{"compound": "Zn7SnGe8O24", "space_group": "Pm", "method": "r²SCANh", "theoretical band gap with spin-orbit coupling [eV]": 1.15, "density [g/cm³]": 6.77, "energy above competing phases [meV/atom]": 173}
{"compound": "AlTi2B6", "space_group": "P6/mmm, #191", "method": "DFT (r2SCAN)", "density [g/cm³]": 4.07, "energy above competing phases [meV/atom]": 41, "cohesive energy [eV/atom]": 6.28, "states at Fermi level [per eV per atom]": 0.16}
{"compound": "WSi2N4", "space_group": "P6_3/mmc, #194", "method": "the study of doping limits (r²SCAN+rVV10, against HSE06's band edges)", "p-type doping limit above the valence-band top [eV]": -2.43, "n-type doping limit below the conduction-band bottom [eV]": -0.19, "higher doping limit [eV]": -0.19}
{"compound": "Ni19Ta4Ti3Te2", "space_group": "P-4m2, #115", "method": "DFT (r2SCAN)", "net moment [μB/atom]": 0.00}